Simulation summary

low-density amorphous InGaZnO4 (5.53 g/cm³), O atom (bonded to 2 In and 1 Zn; 2.59 Å from the defect) at an O vacancy holding two H (charge 0; as two H on metals; the missing O was bonded to 4 In; nearest metals In at 2.1 Å, In at 2.3 Å, In at 2.3 Å, In at 2.5 Å and Zn at 3.5 Å)
functional: HSE06 on r²SCAN geometries
remark: such values missed their lab check; a learned potential made the glass; the structure isn't a minimum in HSE06
C_Q (e²qQ/h) of ¹⁷O: 4.86 MHz